According to LAK on r2SCAN geometries, an In atom (bonded to 6 O at 2.09 to 2.48 Å) in amorphous ternary oxide containing indium and zinc in a mole ratio of 1 to 1 (quenched sample no. 7, free of defects) (remark: such values missed their lab check, which had only other elements; a learned potential made the glass) has a ¹¹⁵In nuclear quadrupole coupling constant (C_Q) of 251 MHz.

According to LAK on r2SCAN geometries, an In atom (bonded to 5 O; 3.33 Å from the defect) at an O vacancy (charge 0; the missing O was bonded to 2 In and 1 Zn; nearest metals Zn at 1.6 Å, In at 1.7 Å, In at 1.8 Å, In at 3.3 Å and Zn at 3.6 Å) in amorphous In-Zn oxide (In:Zn = 1:2) (remark: such values missed their lab check, which had only other elements; a learned potential made the glass) has a ¹¹⁵In nuclear quadrupole coupling constant (C_Q) of 126 MHz.

At the LAK on r2SCAN geometries level, an In atom (bonded to 5 O; 3.43 Å from the defect) at an O vacancy holding two H (charge 0; as two H on metals; the missing O was bonded to 2 In and 2 Zn; nearest metals In at 2.1 Å, Zn at 2.3 Å, In at 2.4 Å, Zn at 2.6 Å and Zn at 3.7 Å) in amorphous In-Ga-Zn oxide (In:Ga:Zn = 5:1:3) (remark: such values missed their lab check, which had only other elements; a learned potential made the glass; the sign means little, as η is near 1) shows a ¹¹⁵In nuclear quadrupole coupling constant (C_Q) of -178 MHz.

According to LAK on r2SCAN geometries, an In atom (bonded to 5 O and 1 H; to 5 O without the defect; 2.19 Å from the defect) at an O vacancy with one H 2.3 Å away (charge -1; as H on metal; the missing O was bonded to 3 In; the metals nearest to the vacant site are In at 1.3 Å, In at 2.0 Å, In at 2.5 Å, In at 3.7 Å and In at 3.8 Å) in amorphous In-Ga oxide (In:Ga = 3:1) (remark: such values missed their lab check, which had only other elements; a learned potential made the glass; the structure isn't a minimum in HSE06; it may ionize in a larger cell; metals trap two of the electrons, and in HSE06 such forms are almost never as stable as charge +1) has a ¹¹⁵In nuclear quadrupole coupling constant (C_Q) of -119 MHz.

At the r2SCAN with semicore states level, an In atom (bonded to 5 O at 2.11 to 2.23 Å) in a-In–Ga–Zn–O with cation ratio In:Ga:Zn = 1:4:1 (quenched sample no. 4, free of defects) (remark: such values missed their lab check, which had only other elements; a learned potential made the glass) shows a ¹¹⁵In nuclear quadrupole coupling constant (C_Q) of -166 MHz.

According to LAK on r2SCAN geometries, an In atom (bonded to 5 O at 2.00 to 2.18 Å) in amorphous In2O3 (quenched sample no. 7, free of defects) (remark: such values missed their lab check, which had only other elements; a learned potential made the glass) has a ¹¹⁵In nuclear quadrupole coupling constant (C_Q) of 327 MHz.

At the HSE06 on r2SCAN geometries level, an In atom (bonded to 6 O; 3.76 Å from the defect) at an O vacancy (charge 0; the missing O was bonded to 3 In; nearest metals In at 1.7 Å, In at 2.3 Å, In at 2.5 Å, In at 3.0 Å and In at 3.2 Å) in amorphous ternary oxide containing indium and zinc in a mole ratio of 2 to 1 (remark: such values missed their lab check, which had only other elements; a learned potential made the glass; the structure isn't a minimum in HSE06) shows a ¹¹⁵In nuclear quadrupole coupling constant (C_Q) of 148 MHz.

At the LAK on r2SCAN geometries level, an In atom (with a share of the trapped electrons; neighbours O at 2.15, 2.17, 2.23, 2.32 and 2.33 Å; nearest metal Ga at 3.03 Å; 1.99 Å from the defect) at an O vacancy with one H 2.2 Å away (charge -1; as H on metal; the missing O was bonded to 4 In; the metals nearest to the vacant site are In at 1.8 Å, In at 2.0 Å, In at 2.4 Å, In at 2.6 Å and In at 3.7 Å) in a-In–Ga–Zn–O with cation ratio In:Ga:Zn = 3:1:1 (remark: such values missed their lab check, which had only other elements; a learned potential made the glass; it may ionize in a larger cell; metals trap two of the electrons, and in HSE06 such forms are almost never as stable as charge +1) shows a ¹¹⁵In nuclear quadrupole coupling constant (C_Q) of 60 MHz and a η (EFG) of 0.33.

According to HSE06 on r2SCAN geometries, an In atom (bonded to 6 O; to 4 O without the defect; 2.61 Å from the defect) at interstitial H (charge +1; as a hydroxyl; nearest metals Ga at 2.5 Å, In at 2.6 Å, Zn at 2.7 Å, In at 2.8 Å and Ga at 2.8 Å) in a-In–Ga–Zn–O with cation ratio In:Ga:Zn = 2:3:1 (remark: such values missed their lab check, which had only other elements; a learned potential made the glass) has a ¹¹⁵In nuclear quadrupole coupling constant (C_Q) of -280 MHz.

According to HSE06 on r2SCAN geometries, an In atom (bonded to 6 O; 3.75 Å from the defect) at interstitial H (charge +1; as a hydroxyl; nearest metals Zn at 2.5 Å, Zn at 2.5 Å, In at 2.7 Å, In at 2.7 Å and In at 2.8 Å) in amorphous In-Zn oxide (In:Zn = 5:1) (remark: such values missed their lab check, which had only other elements; a learned potential made the glass) has a ¹¹⁵In nuclear quadrupole coupling constant (C_Q) of 169 MHz.

According to DFT-r2SCAN, an In atom (bonded to 5 O; 3.68 Å from the defect) at an O vacancy holding one H (charge -1; as H on metal; the missing O was bonded to 2 In and 1 Ga; nearest metals Ga at 1.6 Å, In at 1.6 Å, In at 2.8 Å, Ga at 3.2 Å and Zn at 3.5 Å) in a-In–Ga–Zn–O with cation ratio In:Ga:Zn = 2:1:2 (remark: such values missed their lab check, which had only other elements; a learned potential made the glass; it may ionize in a larger cell; metals trap two of the electrons, and in HSE06 such forms are almost never as stable as charge +1) has a ¹¹⁵In nuclear quadrupole coupling constant (C_Q) of -382 MHz and a η (EFG) of 0.15.

At the LAK on r2SCAN geometries level, an In atom (bonded to 4 O; 3.02 Å from the defect) at interstitial H (charge +1; as a hydroxyl; nearest metals Zn at 2.6 Å, In at 2.7 Å, In at 3.0 Å, In at 3.0 Å and In at 3.0 Å) in amorphous In-Ga-Zn oxide (In:Ga:Zn = 2:1:1) (remark: such values missed their lab check, which had only other elements; a learned potential made the glass; includes a lasting rearrangement of the glass) shows a ¹¹⁵In nuclear quadrupole coupling constant (C_Q) of 243 MHz.

According to DFT-r2SCAN, an In atom (with a share of the trapped electrons; neighbours O at 2.17, 2.22 and 2.23 Å; nearest metal Zn at 2.58 Å; 1.42 Å from the defect) at an O vacancy with one H 2.7 Å away (charge -1; as H on metal; the missing O was bonded to 1 In and 3 Zn; the metals nearest to the vacant site are In at 1.4 Å, Zn at 2.2 Å, Zn at 2.4 Å, Zn at 3.0 Å and In at 3.2 Å) in amorphous InGaZnO4 (remark: such values missed their lab check, which had only other elements; a learned potential made the glass; metals trap two of the electrons, and in HSE06 such forms are almost never as stable as charge +1; includes a lasting rearrangement of the glass) has a ¹¹⁵In nuclear quadrupole coupling constant (C_Q) of -284 MHz and a η (EFG) of 0.45.

According to LAK on r2SCAN geometries, an In atom (bonded to 5 O at 2.00 to 2.34 Å) in amorphous In-Ga oxide (In:Ga = 1:1) (defect-free, quenched sample 6) (remark: such values missed their lab check, which had only other elements; a learned potential made the glass) has a ¹¹⁵In nuclear quadrupole coupling constant (C_Q) of -301 MHz.

According to DFT-r2SCAN, an In atom (bonded to 4 O; 3.74 Å from the defect) at an O vacancy holding one H (charge +1; as H on metal; the missing O was bonded to 2 Ga and 1 Zn; nearest metals Ga at 1.8 Å, Zn at 2.2 Å, Ga at 2.9 Å, Zn at 3.1 Å and Zn at 3.2 Å) in a-In–Ga–Zn–O with cation ratio In:Ga:Zn = 1:1:2 (remark: such values missed their lab check, which had only other elements; a learned potential made the glass; includes a lasting rearrangement of the glass; the sign means little, as η is near 1) has a ¹¹⁵In nuclear quadrupole coupling constant (C_Q) of 266 MHz and a η (EFG) of 0.96.

At the HSE06 on r2SCAN geometries level, an In atom (bonded to 6 O; 3.27 Å from the defect) at interstitial H (charge -1; as a hydroxyl; nearest metals In at 2.7 Å, In at 2.8 Å, Zn at 2.9 Å, In at 3.2 Å and In at 3.3 Å) in amorphous In-Ga-Zn oxide (In:Ga:Zn = 10:1:1) (remark: such values missed their lab check, which had only other elements; a learned potential made the glass; it may ionize in a larger cell; metals trap two of the electrons, and in HSE06 such forms are almost never as stable as charge +1) shows a ¹¹⁵In nuclear quadrupole coupling constant (C_Q) of 246 MHz.

At the HSE06 on r2SCAN geometries level, an In atom (neighbours O at 2.02, 2.06, 2.10, 2.16 and 2.28 Å; nearest metal Ga at 3.11 Å; 2.38 Å from the defect) at an O vacancy (charge +2; the missing O was bonded to 1 In and 2 Ga; nearest metals In at 2.4 Å, Ga at 2.5 Å, Ga at 2.6 Å, Ga at 2.8 Å and Ga at 3.2 Å) in amorphous In-Ga oxide (In:Ga = 1:2) (remark: such values missed their lab check, which had only other elements; a learned potential made the glass; includes a lasting rearrangement of the glass) shows a ¹¹⁵In nuclear quadrupole coupling constant (C_Q) of -312 MHz and a η (EFG) of 0.53.

According to HSE06 on r2SCAN geometries, an In atom (bonded to 6 O; 3.46 Å from the defect) at an O vacancy holding two H (charge +2; as one H on metal and a hydroxyl; the missing O was bonded to 2 In and 1 Ga; nearest metals In at 2.0 Å, In at 2.1 Å, Ga at 2.8 Å, Ga at 3.0 Å and Ga at 3.4 Å) in amorphous In-Ga-Zn oxide (In:Ga:Zn = 3:2:1) (remark: such values missed their lab check, which had only other elements; a learned potential made the glass) has a ¹¹⁵In nuclear quadrupole coupling constant (C_Q) of -236 MHz.

At the LAK on r2SCAN geometries level, an In atom (bonded to 5 O at 2.09 to 2.26 Å) in a-In–Ga–Zn–O with cation ratio In:Ga:Zn = 5:1:6 (quenched sample no. 7, free of defects) (remark: such values missed their lab check, which had only other elements; a learned potential made the glass; the sign means little, as η is near 1) shows a ¹¹⁵In nuclear quadrupole coupling constant (C_Q) of 252 MHz.

At the HSE06 on r2SCAN geometries level, an In atom (bonded to 6 O; 3.23 Å from the defect) at an O vacancy holding one H (charge +1; as H on metal; the missing O was bonded to 2 In and 1 Ga; nearest metals Ga at 1.9 Å, In at 2.1 Å, In at 2.4 Å, Ga at 3.0 Å and In at 3.1 Å) in amorphous ternary oxide containing indium and gallium in a mole ratio of 2 to 1 (remark: such values missed their lab check, which had only other elements; a learned potential made the glass) shows a ¹¹⁵In nuclear quadrupole coupling constant (C_Q) of 299 MHz.

At the r2SCAN with semicore states level, an In atom (bonded to 5 O at 2.02 to 2.20 Å) in a-In–Ga–Zn–O with cation ratio In:Ga:Zn = 2:1:3 (quenched sample no. 5, free of defects) (remark: such values missed their lab check, which had only other elements; a learned potential made the glass) shows a ¹¹⁵In nuclear quadrupole coupling constant (C_Q) of -139 MHz.

According to HSE06 on r2SCAN geometries, an In atom (bonded to 4 O; to 5 O without the defect; 2.52 Å from the defect) at an O vacancy holding two H (charge +2; as one H on metal and a hydroxyl; the missing O was bonded to 2 In and 2 Zn; nearest metals Zn at 1.9 Å, Zn at 1.9 Å, In at 2.6 Å, In at 2.9 Å and Zn at 3.3 Å) in amorphous In-Zn oxide (In:Zn = 1:5) (remark: such values missed their lab check, which had only other elements; a learned potential made the glass; the sign means little, as η is near 1) has a ¹¹⁵In nuclear quadrupole coupling constant (C_Q) of -275 MHz.

At the HSE06 on r2SCAN geometries level, an In atom (neighbours O at 2.12, 2.13, 2.15, 2.16 and 2.19 Å; H at 1.94 Å; nearest metal In at 2.98 Å; 1.94 Å from the defect) at an O vacancy holding one H (charge +1; as H on metal; the missing O was bonded to 4 In; nearest metals In at 2.1 Å, In at 2.3 Å, In at 2.5 Å, In at 2.6 Å and Ga at 3.3 Å) in a-In–Ga–Zn–O with cation ratio In:Ga:Zn = 4:1:1 (remark: such values missed their lab check, which had only other elements; a learned potential made the glass) shows a ¹¹⁵In nuclear quadrupole coupling constant (C_Q) of -114 MHz and a η (EFG) of 0.79.

At the LAK on r2SCAN geometries level, an In atom (bonded to 6 O at 2.12 to 2.30 Å) in amorphous ternary oxide containing indium and gallium in a mole ratio of 1 to 5 (quenched sample no. 8, free of defects) (remark: such values missed their lab check, which had only other elements; a learned potential made the glass; the sign means little, as η is near 1) shows a ¹¹⁵In nuclear quadrupole coupling constant (C_Q) of 188 MHz.